First-principles data

compound & symmetry & system & method & calculated band gap Eg [eV] & experimental value \\
\hline
MnPt2Co3 & No. 12 & uniaxial strain ε = +1.5% along [010] & PBEsol+DMFT & 0.00 & - \\
Ag (silver) & - & biaxial ε∥ = -0.75%, (110) plane & r2SCAN+D3(BJ) & 0.00 & unstrained Ag (Fm-3m): band gap 0 eV (a metal, no gap) \\
C6H8N8S8 & No. 12 & under an applied pressure of 3 GPa & HSE06+D3(BJ) & 0.00 & - \\
Ru2CoNiAl4 & P4mm & - & HSE12 & 0.00 & - \\
SrHfSe3 & Amm2 & on the lattice of BaHfSe3 & HSE06 & 0.80 & - \\
CaTiGe2O7 & No. 5 & - & r2SCANh & 4.62 & - \\
Hf3TaS2Se4Te2 & No. 156 & - & r2SCAN+D3(BJ) & 0.00 & - \\
CdNb2O6 (cadmium metaniobate) & No. 12 & -3.6% (001) biaxial strain, out-of-plane dimension fixed & DSH & 5.76 & - \\